DFT results

When a Si atom (in F2Si; bonded to 2 F, and to O and Si of the surface) of reacted SiF2 (turned into F2HOSi (with OH from the slab, on Si)) on Si(100)-(2×1) with one OH and one H coadsorbed on each dimer in a non-alternating arrangement along the row (coverage = 0.85/nm2) is calculated with r²SCAN+rVV10 (remark: the surface is metastable, as it has a lower form; other products may be lower), the shortest bond length Si-F is 1.59 Å, the longest bond length Si-F is 1.60 Å, the bond length Si-O (to the surface) is 1.61 Å, the bond length Si-Si (to the surface) is 2.31 Å and the height above the adsorbate-free surface's top heavy atom is 0.6 Å.